Calculated properties

Q: What does PBEsol give for the (100) surface of Mg2HgZnSe4 in I-42m (11.9 Å film)?
A: The mean distance to the nearest neighbour is 2.539 Å, the distance between the film's outermost nuclei is 11.84 Å and the shortest distance between two atoms is 2.422 Å.

Task: estimate the PBEsol result for D019 Fe3Ga(10-10) (slab thickness = 8.8 Å).
Answer: mean distance to the nearest neighbour 2.431 Å, distance between the film's outermost nuclei 7.396 Å and shortest distance between two atoms 2.339 Å

Q: What does PBEsol give for Li3As(0001) in #194 (slab thickness = 11.7 Å)?
A: The mean distance to the nearest neighbour is 2.524 Å, the distance between the film's outermost nuclei is 10.14 Å and the shortest distance between two atoms is 2.496 Å.

Task: estimate the r2SCAN result for MnAu2Ag(100) in #119 (slab thickness = 4.0 Å).
Answer: mean distance to the nearest neighbour 2.758 Å, distance between the film's outermost nuclei 2.489 Å and shortest distance between two atoms 2.738 Å